DFT results

Formula; Space group; System; Method; Remark; Ionization potential [eV]
Pb5Se3Te2; Immm; (010) surface, 12.5 Å film; DFT-HSE06; -; 4.7
monoclinic PoHgSe2; C2/m, no. 12; two-dimensional crystal, number of layers: 3; rVV10; -; 5.0
Al2CS; I-42d; (110) surface, 8.9 Å film; DFT-PBEsol; -; 5.1
rhombohedral AgAlSe2; R-3m, no. 166; (11-20) facet, t_film = 7.4 Å; DFT (LDA); -; 6.2
orthorhombic K2PtSb2; Cmcm, no. 63; (100) facet, t_film = 13.8 Å; r2SCAN+D3(BJ)-ATM; -; 2.9
Pb3Sn2SeTe4; I4/mmm; (100) surface, 8.9 Å film; DFT-HSE06; -; 4.7
MnO2; Fd-3m; (001) surface, 6.0 Å film; DFT-HSE06; not the ground state; 7.4
orthorhombic Tl2Pd3Se4; Fmmm, no. 69; (001) facet, t_film = 12.0 Å; DFT-HSE06; -; 5.0
Ge6SnSe8; -; two-dimensional crystal; DFT-PBEsol; -; 5.4
tetragonal K2CdGeSe4; I-4, no. 82; (100) facet, t_film = 3.8 Å; DFT-r2SCAN; -; 5.4
tetragonal CdSnBi2; I-42d, no. 122; (110) facet, t_film = 9.5 Å; DFT-HSE06; -; 4.5
rhombohedral MgCd4Te5; R3m, no. 160; (11-20) facet, t_film = 9.2 Å; HISS; -; 6.2
inverse perovskite Ba3SiO; -; (001) facet, t_film = 14.8 Å; r2SCAN+rVV10; -; 1.8
Cs2Pb2STe2; C2/m; (010) surface, 5.2 Å film; DFT-HSE06; -; 3.8
GeO2; -; (001) film, about 10 Å thick, with S for the outermost O; DFT-PBEsol; -; 7.1
La6PtSe5; C2/m; (010) surface, 6.4 Å film; DFT-HSE06; doubtful: this k-mesh is coarse for a metal; 2.8
monoclinic B2S2O9; C2, no. 5; two-dimensional crystal, number of layers: 3; HSE06+D3; -; 10.9
monoclinic Al5P4As; Cm, no. 8; (010) facet, t_film = 3.9 Å; DFT-HSE06; -; 6.5
hexagonal Mg3BN3; P63/m, no. 176; (0001) facet, t_film = 4.5 Å; DFT-HSE06; -; 5.5
monoclinic InAl4As3Sb2; C2, no. 5; (100) facet, t_film = 18.8 Å; DFT-PBEsol; -; 5.0
monoclinic AgMnO4; P21/c, no. 14; (010) facet, t_film = 8.3 Å; DFT-PBEsol; -; 6.4
TaMo3ReS10; -; substitutional W impurity at the Mo site (site 3 of 3) in a sheet, 1 out of 6; optB88-vdW; -; 5.5
monoclinic Cs2In2As2O; C2/m, no. 12; (110) facet, t_film = 12.1 Å; DFT-PBEsol; -; 3.4
InGaS2; P21/m; (010) surface, 9.2 Å film; HISS; -; 5.3